Calculated properties

PBE predicts that TiAlN2 (P3m1) has a calculated E_gap of 0.0 eV.

PBE0@PBE predicts that HgGaS2Cl (P2/m) (on the lattice of CdGaS2Cl) has a calculated E_gap of 1.6 eV.

PBE predicts that FeCoNi2B2 (Fmm2) (+2.25% shear strain between [100] and [010]) has a calculated E_gap of 0.0 eV.

r²SCAN+rVV10 predicts that AlBN2 (No. 164) has a calculated E_gap of 2.7 eV.

PBE predicts that VTaNbC3 (No. 12) (C2/m order with 67% unlike pairs) has a calculated E_gap of 0.0 eV.

PBEsol gives TiVHg (No. 107) (on the lattice of ScVHg) a calculated E_gap of 0.0 eV.

PBEsol predicts that ordered In0.6Al0.4As0.4Sb0.6 (No. 44) (-3% uniaxial strain along [001]) (remark: doubtful: the gap is so narrow that the bands may be crossed or inverted) has a calculated E_gap of 0.0 eV.

r2SCAN gives SnSi7 (P-43m) (+1% uniaxial strain along [110]) a calculated E_gap of 0.4 eV.

HSE06 predicts that MnMg2S3 (No. 119) has a calculated E_gap of 4.0 eV.

r²SCAN+D3(BJ) predicts that PtP2 (P-3m1) has a calculated E_gap of 0.0 eV.

SCAN gives SnSi6C7 (No. 160) (-2% biaxial strain in the (0001) plane) a calculated E_gap of 0.7 eV.

GW (G0W0 from PBE) gives HgMgSeTe (R3m) (+6.75% shear strain between [11-20] and [0001]) a calculated E_gap of 0.8 eV.